Computed values

r2SCAN predicts that LaCr<sub>2</sub>Si<sub>2</sub>C (space group P4/mmm) has an elastic stiffness C11 of 284 GPa, an elastic stiffness C12 of 124 GPa, an elastic stiffness C13 of 63.1 GPa, an elastic stiffness C33 of 233 GPa, an elastic stiffness C44 of 110 GPa and an elastic stiffness C66 of 111 GPa.